We ran DD-RSH-CAM on a phosphorus-on-gallium substitution (P_Ga) in GaAl7N8 (space group Cm) (ordered alloy) and found that its dNN(P–N) at q = -2 is 1.82 Å and its P dopant offset from the lattice site at q = -2 is 0.59 Å.